DFT results

crystal & system & theory & remark & result \\
\hline
F-43m BP with [Cd_B] = 1.3×10²¹ cm⁻³ (3.12% of B sites) & neutral dopants in a periodic supercell, undoped r2SCAN lattice parameters, without SOC & LAK on r²SCAN geometries & not checked against measurements; its carriers are neither clearly free nor bound & CBM energy of the doped crystal relative to the pristine CBM, after alignment at the host cores 0.073 eV; unfolded weight at the conduction band edge E$_c$ 93 %; CBM weight on Cd 2.0 % \\
4H polytype of SiC (P6₃mc) with zinc substituted for 6.25% of its silicon atoms (3.0×10²¹ dopants per cm³) & charge-neutral periodic doping, hexagonal site bonded to 4 carbon atoms, cell fixed to the undoped r2SCAN lattice, dopant site symmetry 3m, no spin-orbit interaction & LAK on r²SCAN geometries & not checked against measurements; another form is close in energy, and other methods may prefer it; its carriers are neither clearly free nor bound & CBM energy of the doped crystal relative to the pristine CBM, after alignment at the host cores 0.268 eV; unfolded weight at the conduction band edge E$_c$ 93 %; CBM weight on Zn 2.5 %; minority-spin CBM minus majority-spin CBM 0.010 eV \\
2H-MoSe$_2$ (space group P63/mmc) with Ge replacing 2.08% of the Se atoms (6.7×10²⁰ cm⁻³) & bulk layered compound, periodic impurities in the neutral charge state, lattice vectors from r2SCAN+rVV10 before doping, SOC off & r²SCAN on r²SCAN+rVV10 geometries & not checked against measurements & CBM energy of the doped crystal relative to the pristine CBM, after alignment at the host cores 0.017 eV; unfolded weight at the conduction band edge E$_c$ 96 %; CBM weight on Ge 0.1 % \\
BN in the cubic F-43m structure with 3.12% of the B atoms replaced by Cd (2.7×10²¹ cm⁻³) & neutral dopants in a periodic supercell, undoped r2SCAN lattice parameters, without SOC & TASK on r²SCAN geometries & not checked against measurements & CBM energy of the doped crystal relative to the pristine CBM, after alignment at the host cores 0.173 eV; unfolded weight at the conduction band edge E$_c$ 92 %; CBM weight on Cd 6.4 %; minority-spin CBM minus majority-spin CBM 0.008 eV \\